{"compound": "Sb2Se8I", "space_group": "I422, no. 97", "method": "PW91", "remark": "doubtful: it includes the strain energy of another functional's geometry", "formation energy per atom [eV atom⁻¹]": 0.04}